Calculations on intermetallic IrCu4Al2 (R-3m, rhombohedral) with SevenNet-0 (machine-learned potential) yield a C44 of 32.10 GPa, a polycrystalline Poisson's ratio ν (Hill average) of 0.362, a vL (polycrystal) of 4.006 km s⁻¹, a transverse wave speed cT in a polycrystalline solid of 1.865 km s⁻¹ and a Debye temperature from elastic constants of 263.6 K.
Calculations on Ga2BAs2Sb (P3m1) with PET-OMAD-S (machine-learned potential) yield a C44 of 25.84 GPa, a polycrystalline Poisson's ratio ν (Hill average) of 0.294, a hardness (Vickers, empirical estimate) of 5.231 GPa, a vL (polycrystal) of 4.636 km s⁻¹, a transverse wave speed cT in a polycrystalline solid of 2.503 km s⁻¹ and a Debye temperature from elastic constants of 300.9 K.
Calculations on Ca3SnSe4 (calcium tin selenide) (P4/mmm, tetragonal) with MACE-MPA-0 (machine-learned potential) yield a C44 of 18.73 GPa, a polycrystalline Poisson's ratio ν (Hill average) of 0.256, a vL (polycrystal) of 4.413 km s⁻¹, a transverse wave speed cT in a polycrystalline solid of 2.528 km s⁻¹ and a Debye temperature from elastic constants of 278.6 K.
Calculations on intermetallic LaCdPb (P63mc, hexagonal) with PET-MAD-S 1.6 (machine-learned potential) yield a C44 of 34.05 GPa, a polycrystalline Poisson's ratio ν (Hill average) of 0.293, a vL (polycrystal) of 3.180 km s⁻¹, a transverse wave speed cT in a polycrystalline solid of 1.720 km s⁻¹ and a Debye temperature from elastic constants of 187.2 K.
Calculations on Cd3Zn2S3Te2 (I-4m2) with PET-OMAD-S (machine-learned potential) yield a C44 of 24.40 GPa, a polycrystalline Poisson's ratio ν (Hill average) of 0.342, a vL (polycrystal) of 3.915 km s⁻¹, a transverse wave speed cT in a polycrystalline solid of 1.917 km s⁻¹ and a Debye temperature from elastic constants of 216.7 K.
With r2SCAN meta-GGA, we obtain for LiMgNiPb (F-43m) a C44 of 59.72 GPa, a polycrystalline Poisson's ratio ν (Hill average) of 0.257, a vL (polycrystal) of 4.024 km s⁻¹, a transverse wave speed cT in a polycrystalline solid of 2.300 km s⁻¹ and a Debye temperature from elastic constants of 300.1 K.
With MACE-MPA-0 (machine-learned potential), we obtain for BaRhWO6 (barium rhodium tungsten oxide) (P312, trigonal) a C44 of 25.99 GPa, a polycrystalline Poisson's ratio ν (Hill average) of 0.326, a vL (polycrystal) of 4.334 km s⁻¹, a transverse wave speed cT in a polycrystalline solid of 2.204 km s⁻¹ and a Debye temperature from elastic constants of 292.2 K.
Calculations on intermetallic Co3Zn4 (R-3m, rhombohedral) with SevenNet-l3i5 (machine-learned potential) (remark: doubtful: the cells may differ in a second way, such as a distortion that only some of them made, so their differences needn't come from the stated change) yield a C44 of 22.05 GPa.
With MACE-MPA-0 (machine-learned potential), we obtain for Ir2Ni4Al2C (iridium nickel aluminum carbide) (P4/mmm, tetragonal) a C44 of 93.63 GPa, a polycrystalline Poisson's ratio ν (Hill average) of 0.332, a vL (polycrystal) of 5.498 km s⁻¹, a transverse wave speed cT in a polycrystalline solid of 2.761 km s⁻¹ and a Debye temperature from elastic constants of 404.7 K.
Calculations on PbHgS2 (lead mercury sulfide) (P4/mmm, tetragonal) with PET-MAD-S 1.6 (machine-learned potential) yield a C44 of 18.79 GPa, a polycrystalline Poisson's ratio ν (Hill average) of 0.324, a vL (polycrystal) of 3.405 km s⁻¹, a transverse wave speed cT in a polycrystalline solid of 1.739 km s⁻¹ and a Debye temperature from elastic constants of 200.9 K.
Calculations on ordered FeCo2Al0.5In0.5 (P4/nmm, tetragonal) with SevenNet-l3i5 (machine-learned potential) yield a C44 of 90.63 GPa, a polycrystalline Poisson's ratio ν (Hill average) of 0.367, a vL (polycrystal) of 5.826 km s⁻¹, a transverse wave speed cT in a polycrystalline solid of 2.667 km s⁻¹ and a Debye temperature from elastic constants of 385.8 K.
Calculations on BeZn3Te3S (R3m, rhombohedral) with PET-OMAD-S (machine-learned potential) yield a C44 of 23.75 GPa, a polycrystalline Poisson's ratio ν (Hill average) of 0.292, a vL (polycrystal) of 4.173 km s⁻¹, a transverse wave speed cT in a polycrystalline solid of 2.261 km s⁻¹ and a Debye temperature from elastic constants of 259.9 K.
Calculations on MgMnZn2N (magnesium manganese zinc nitride) (P4/mmm, tetragonal) with MACE-MPA-0 (machine-learned potential) (remark: not the ground state) yield a C44 of 29.75 GPa, a polycrystalline Poisson's ratio ν (Hill average) of 0.323, a vL (polycrystal) of 4.901 km s⁻¹, a transverse wave speed cT in a polycrystalline solid of 2.507 km s⁻¹ and a Debye temperature from elastic constants of 347.4 K.
With SevenNet-l3i5+D3(BJ) (machine-learned potential), we obtain for CsNiIrCl6 (cesium nickel iridium chloride) (P312, trigonal) a C44 of 6.61 GPa, a polycrystalline Poisson's ratio ν (Hill average) of 0.334, a vL (polycrystal) of 3.028 km s⁻¹, a transverse wave speed cT in a polycrystalline solid of 1.510 km s⁻¹ and a Debye temperature from elastic constants of 166.2 K.
With PET-OMat-S (machine-learned potential), we obtain for intermetallic MnAg2Ga (P4/mmm, tetragonal) a C44 of 36.57 GPa, a highest zone-center phonon frequency of the computed cell of 179.9 cm-1 and a polycrystalline Poisson's ratio ν (Hill average) of 0.366.
Calculations on LaInGeN2O2 (P3m1) with MACE-MPA-0 (machine-learned potential) (remark: doubtful: the cell is unstable against strain in DFT) yield a C44 of 14.53 GPa, a polycrystalline Poisson's ratio ν (Hill average) of 0.447, a vL (polycrystal) of 4.661 km s⁻¹, a transverse wave speed cT in a polycrystalline solid of 1.441 km s⁻¹ and a Debye temperature from elastic constants of 191.6 K.
Calculations on intermetallic Mg2Y3 (P4/mmm, tetragonal) with MEAM (force field) yield a C44 of 29.59 GPa, a polycrystalline Poisson's ratio ν (Hill average) of 0.294, a vL (polycrystal) of 4.411 km s⁻¹, a transverse wave speed cT in a polycrystalline solid of 2.380 km s⁻¹ and a Debye temperature from elastic constants of 260.8 K.
Calculations on BiCsSe2 (bismuth cesium selenide) (R-3m, rhombohedral) with PET-OMat-S (machine-learned potential) yield a C44 of 16.60 GPa, a polycrystalline Poisson's ratio ν (Hill average) of 0.289, a vL (polycrystal) of 2.913 km s⁻¹, a transverse wave speed cT in a polycrystalline solid of 1.588 km s⁻¹ and a Debye temperature from elastic constants of 161.2 K.
With PET-MAD-S 1.6 (machine-learned potential), we obtain for BaZn2Si (barium zinc silicide) (P63/mmc, hexagonal) a C44 of 34.19 GPa, a polycrystalline Poisson's ratio ν (Hill average) of 0.274, a vL (polycrystal) of 4.005 km s⁻¹, a transverse wave speed cT in a polycrystalline solid of 2.236 km s⁻¹ and a Debye temperature from elastic constants of 259.2 K.
With DFT (PBEsol), we obtain for intermetallic LiTaOsSn (F-43m, cubic) a C44 of 116.6 GPa, a polycrystalline Poisson's ratio ν (Hill average) of 0.299, a vL (polycrystal) of 4.802 km s⁻¹, a transverse wave speed cT in a polycrystalline solid of 2.573 km s⁻¹ and a Debye temperature from elastic constants of 342.6 K.
With PET-OMat-S (machine-learned potential), we obtain for Co6TaSi4 (cobalt tantalum silicide) (P-6m2, hexagonal) a C44 of 128.1 GPa, a polycrystalline Poisson's ratio ν (Hill average) of 0.284, a vL (polycrystal) of 6.583 km s⁻¹, a transverse wave speed cT in a polycrystalline solid of 3.615 km s⁻¹ and a Debye temperature from elastic constants of 529.0 K.
Calculations on MgAlInHfO6 (R3, rhombohedral) with MACE-MPA-0 (machine-learned potential) yield a C44 of 69.29 GPa, a polycrystalline Poisson's ratio ν (Hill average) of 0.296, a vL (polycrystal) of 6.508 km s⁻¹, a transverse wave speed cT in a polycrystalline solid of 3.501 km s⁻¹ and a Debye temperature from elastic constants of 518.1 K.
With MACE-MPA-0 (machine-learned potential), we obtain for intermetallic Hf6Zn7 (R-3m, rhombohedral) a C44 of 50.42 GPa, a polycrystalline Poisson's ratio ν (Hill average) of 0.296, a vL (polycrystal) of 3.940 km s⁻¹, a transverse wave speed cT in a polycrystalline solid of 2.123 km s⁻¹ and a Debye temperature from elastic constants of 271.3 K.
With MACE-MPA-0 (machine-learned potential), we obtain for VInO3 (vanadium indium oxide) (P63/mmc, hexagonal) a C44 of 52.09 GPa and a polycrystalline Poisson's ratio ν (Hill average) of 0.417.